Crystal  Space group  Method  Remark  Result
rhombohedral ordered In$_{0.5}$GaAl$_{0.5}$O$_3$  #146  DFT (PBE)  -  Hill-averaged shear modulus G$_H$ 85.83 GPa; Young's modulus (Voigt–Reuss–Hill average) 223.0 GPa; c$_{11}$ 341.6 GPa; c$_{12}$ 153.9 GPa; c$_{13}$ 101.4 GPa
orthorhombic Mn$_2$Zn$_2$N  #65  MACE-MPA-0 (machine-learned potential)  not the ground state  Hill-averaged shear modulus G$_H$ 37.48 GPa; Young's modulus (Voigt–Reuss–Hill average) 98.49 GPa
trigonal WTa$_3$N$_4$  #164  PET-OMAD-S (machine-learned potential)  -  Hill-averaged shear modulus G$_H$ 218.3 GPa; Young's modulus (Voigt–Reuss–Hill average) 537.3 GPa; c$_{11}$ 579.8 GPa; c$_{12}$ 201.7 GPa; c$_{13}$ 172.2 GPa; c$_{33}$ 754.0 GPa
MgZnO2  P3m1  rigid-ion Morse (force field)  -  Hill-averaged shear modulus G$_H$ 34.36 GPa; Young's modulus (Voigt–Reuss–Hill average) 94.92 GPa; relative energy E$_{rel}$ (reference: Pmn21 structure) -26.81 meV/atom